Computed values

Ti4Ta4SiGe3 in Amm2, on the lattice of Zr4Ta4SiGe3 by DFT-PBEsol -> avg. NN distance r<sub>NN</sub> 2.732 Å, mean distance d<sub>avg</sub> of the 5 nearest atoms from the Ti site 2.756 Å